DFT results

According to r²SCAN, Pd6Zn2B in Fm-3m has a wavelength at the reflectance minimum of 720 nm and a reflectivity at the dip of 65 %.